Computed values

| formula | space group | method | result |
|---|---|---|---|
| CsSrTaO4 | P21/m | r2SCAN | volume 22.5 Å³/atom |
| BiCa2OSbSr2 | No. 107 | r2SCAN+rVV10 | ratio of bulk modulus to shear modulus 1.41; P-wave velocity V_P 4.30 km s⁻¹; transverse wave speed c_T 2.60 km s⁻¹; mean acoustic wave velocity 2.87 km s⁻¹; θ_D 282 K; lower limit of lattice thermal conductivity 0.58 W/(m·K) |